Computed values

r2SCAN ΔSCF on r2SCAN+rVV10 geometries gives a surface Hf atom (bonded to 6 O; 1.6 Å below the adsorbate-free surface's top heavy atom) beside the adsorbed product of the step O-H* + (O)2Hf(NMe2)2* → (O)3Hf(NMe2)* + HNMe2 (earlier: Hf(NMe2)4 binds at O-H and loses NMe2 as HNMe2, then the grafted group loses NMe2 as HNMe2 to another O-H) on hydroxylated monoclinic HfO₂(001) surface (7.6 bridging OH/nm²) (coverage = 0.95/nm2) (remark: its lab check passed, but had no case like this; the product may have lower forms; less sure for a transition metal in a compound) a XPS chemical shift of Hf 4f7/2 from the substrate component of 0.01 eV, a Hf 4f7/2 initial-state shift vs. the substrate line of -0.19 eV and a Hf 4f7/2 XPS shift due to final-state effects, measured from the substrate's own peak of 0.20 eV.